Computed values

Task: estimate the PET-OMAD-S+D3(BJ) (machine-learned potential) result for In<sub>2</sub>Ga<sub>4</sub>P<sub>3</sub>As<sub>3</sub> (space group P1, #1).
Answer: volume 22 Å³ per atom